Simulation summary

Compound  Method  Remark  Result
dissociation of adsorbed CH₃C(C)C(C)CH₃ into adsorbed CH₃C(C)C(C)CH₂ and H on Ru(0001)  harmonic transition-state theory on r2SCAN+rVV10//rev-vdW-DF2  the same calculation in rev-vdW-DF2 missed its lab check on barriers  log₁₀ of the forward rate constant kf (s⁻¹) at 200 °C 6.6; log₁₀ of the forward rate constant kf (s⁻¹) at 300 °C 7.7; log₁₀ of the forward rate constant kf (s⁻¹) at 400 °C 8.5; log10 of the reverse rate coefficient in s⁻¹ per surface site at 300 °C, for unit coverages of the reacting species 5.4
Al(CH₃)Cl* → AlCl* + CH₃* on Al-terminated θ-CuAl₂(001)  harmonic transition-state theory on r2SCAN+rVV10//rev-vdW-DF2  the same calculation in rev-vdW-DF2 missed its lab check on barriers  log₁₀ of the forward rate constant kf (s⁻¹) at 200 °C 5.7; log₁₀ of the forward rate constant kf (s⁻¹) at 300 °C 6.9; log₁₀ of the forward rate constant kf (s⁻¹) at 400 °C 7.8; log10 of the reverse rate coefficient in s⁻¹ per surface site at 300 °C, for unit coverages of the reacting species 10.4
the reaction Ti(CH3)Br3* + H* → TiBr3* + CH4* on Al-terminated Al3Ti(110)  harmonic transition-state theory on rev-vdW-DF2  this method missed its lab check on barriers  log10 of the forward rate constant in s⁻¹ at 200 °C, per site at unit coverages 3.3; log10 of the forward rate constant in s⁻¹ at 300 °C, per site at unit coverages 5.1; log10 of the forward rate constant in s⁻¹ at 400 °C, per site at unit coverages 6.4
the reaction CH2CHCH2* → CH2CHCH* + H* on Mo(110)  harmonic transition-state theory on optB88-vdW//rev-vdW-DF2  the same calculation in rev-vdW-DF2 missed its lab check on barriers  log₁₀ of the forward rate constant kf (s⁻¹) at 200 °C 9.1; log₁₀ of the forward rate constant kf (s⁻¹) at 300 °C 9.9; log₁₀ of the forward rate constant kf (s⁻¹) at 400 °C 10.5; log10 of the reverse rate coefficient in s⁻¹ per surface site at 300 °C, for unit coverages of the reacting species 5.9
the reaction CH3C(CH3)NCCHN* → CH3C(CH2)NCCHN* + H* on Co/Si-terminated CoSi(100)  harmonic transition-state theory on rev-vdW-DF2  this method missed its lab check on barriers  log₁₀ of the forward rate constant kf (s⁻¹) at 200 °C 7.4; log₁₀ of the forward rate constant kf (s⁻¹) at 300 °C 8.3; log₁₀ of the forward rate constant kf (s⁻¹) at 400 °C 8.9; log10 of the reverse rate coefficient in s⁻¹ per surface site at 300 °C, for unit coverages of the reacting species 8.8
cleavage of hydrogen from surface-bound MoO(OH), with MoO₂ and H both staying adsorbed, on Mo₅Si₃(110) terminated by silicon  harmonic transition-state theory on RPBE//rev-vdW-DF2  -  log₁₀ of the forward rate constant kf (s⁻¹) at 200 °C 1.8; log₁₀ of the forward rate constant kf (s⁻¹) at 300 °C 3.7; log₁₀ of the forward rate constant kf (s⁻¹) at 400 °C 5.0; log10 of the reverse rate coefficient in s⁻¹ per surface site at 300 °C, for unit coverages of the reacting species 0.9
breakdown of Co(CO)₂ already adsorbed on Al/Co-terminated CoAl(110) into Co(CO)* and CO*  harmonic transition-state theory on rev-vdW-DF2  this method missed its lab check on barriers  log₁₀ of the forward rate constant kf (s⁻¹) at 200 °C 7.1; log₁₀ of the forward rate constant kf (s⁻¹) at 300 °C 8.1; log₁₀ of the forward rate constant kf (s⁻¹) at 400 °C 8.9; log10 of the reverse rate coefficient in s⁻¹ per surface site at 300 °C, for unit coverages of the reacting species 8.3
scission of SiHCl₂* into SiHCl* and Cl* on Si-terminated MnP-type RhSi(011) (cell axes ordered b < a < c)  harmonic transition-state theory on RPBE//rev-vdW-DF2  -  log₁₀ of the forward rate constant kf (s⁻¹) at 200 °C 12.1; log₁₀ of the forward rate constant kf (s⁻¹) at 300 °C 12.2; log₁₀ of the forward rate constant kf (s⁻¹) at 400 °C 12.3; log10 of the reverse rate coefficient in s⁻¹ per surface site at 300 °C, for unit coverages of the reacting species 8.8
reaction Ta(N(CH3)2)N* + H* → TaN* + HN(CH3)2* on N-terminated ε-TaN(10-11)  harmonic transition-state theory on RPBE//rev-vdW-DF2  the saddle is only one stage's, and another may be higher; a lower path, on which other bonds change too, may exist; DFT didn't follow the whole path  log10 of the forward rate constant in s⁻¹ at 200 °C, per site at unit coverages -16.8; log10 of the forward rate constant in s⁻¹ at 300 °C, per site at unit coverages -11.6; log10 of the forward rate constant in s⁻¹ at 400 °C, per site at unit coverages -8.0; log10 of the reverse rate coefficient in s⁻¹ per surface site at 300 °C, for unit coverages of the reacting species -0.5
the reaction cyclo[C(CCH2)CCHCHCH]* → cyclo[C(C)CCHCHCH]* + CH2* on Ni/Si-terminated NiSi(111)  harmonic transition-state theory on optB88-vdW//rev-vdW-DF2  the same calculation in rev-vdW-DF2 missed its lab check on barriers; the barrier may be too low, as DFT didn't follow the whole path  log₁₀ of the forward rate constant kf (s⁻¹) at 200 °C -1.7; log₁₀ of the forward rate constant kf (s⁻¹) at 300 °C 1.0; log₁₀ of the forward rate constant kf (s⁻¹) at 400 °C 3.0
Ta(CH₃)Br₄* → TaBr₄* + CH₃* on Al-terminated Al₃Ta(110)  harmonic transition-state theory on r2SCAN+rVV10//rev-vdW-DF2  the same calculation in rev-vdW-DF2 missed its lab check on barriers  log₁₀ of the forward rate constant kf (s⁻¹) at 200 °C 6.7; log₁₀ of the forward rate constant kf (s⁻¹) at 300 °C 7.7; log₁₀ of the forward rate constant kf (s⁻¹) at 400 °C 8.4; log10 of the reverse rate coefficient in s⁻¹ per surface site at 300 °C, for unit coverages of the reacting species 0.3
cleavage of fluorine from surface-bound SiH₂F, with SiH₂ and F both staying adsorbed, on TaSi₂(101̄2) terminated by silicon  harmonic transition-state theory on RPBE//rev-vdW-DF2  the surface itself rearranges  log₁₀ of the forward rate constant kf (s⁻¹) at 200 °C 8.7; log₁₀ of the forward rate constant kf (s⁻¹) at 300 °C 9.3; log₁₀ of the forward rate constant kf (s⁻¹) at 400 °C 9.8; log10 of the reverse rate coefficient in s⁻¹ per surface site at 300 °C, for unit coverages of the reacting species 8.1
the reaction AlH(CH3)2Cl* → AlH(CH3)Cl* + CH3* on Al/Sc-terminated Al3Sc(111)  harmonic transition-state theory on optB88-vdW//rev-vdW-DF2  the same calculation in rev-vdW-DF2 missed its lab check on barriers  log₁₀ of the forward rate constant kf (s⁻¹) at 200 °C 2.3; log₁₀ of the forward rate constant kf (s⁻¹) at 300 °C 4.0; log₁₀ of the forward rate constant kf (s⁻¹) at 400 °C 5.2; log10 of the reverse rate coefficient in s⁻¹ per surface site at 300 °C, for unit coverages of the reacting species 5.3
the reaction CH3CCH* → CH3C* + CH* on Al/Rh-terminated RhAl(110)  harmonic transition-state theory on r2SCAN+rVV10//rev-vdW-DF2  the same calculation in rev-vdW-DF2 missed its lab check on barriers  log₁₀ of the forward rate constant kf (s⁻¹) at 200 °C -8.1; log₁₀ of the forward rate constant kf (s⁻¹) at 300 °C -4.5; log₁₀ of the forward rate constant kf (s⁻¹) at 400 °C -1.9; log10 of the reverse rate coefficient in s⁻¹ per surface site at 300 °C, for unit coverages of the reacting species 6.9; log10 of the reaction probability per gas-surface collision at 300 °C -0.1
dissociation of adsorbed SiF₂ into adsorbed SiF and F on W(110)  harmonic transition-state theory on RPBE//rev-vdW-DF2  -  log₁₀ of the forward rate constant kf (s⁻¹) at 200 °C 10.7; log₁₀ of the forward rate constant kf (s⁻¹) at 300 °C 11.0; log₁₀ of the forward rate constant kf (s⁻¹) at 400 °C 11.2; log10 of the reverse rate coefficient in s⁻¹ per surface site at 300 °C, for unit coverages of the reacting species 7.7; log10 of the reaction probability per gas-surface collision at 300 °C 0.0
splitting of surface-bound WI into adsorbed tungsten and iodine atoms on Si-terminated tetragonal WSi₂(112)  harmonic transition-state theory on RPBE//rev-vdW-DF2  -  log₁₀ of the forward rate constant kf (s⁻¹) at 200 °C -5.6; log₁₀ of the forward rate constant kf (s⁻¹) at 300 °C -2.4; log₁₀ of the forward rate constant kf (s⁻¹) at 400 °C -0.2; log10 of the reverse rate coefficient in s⁻¹ per surface site at 300 °C, for unit coverages of the reacting species 6.6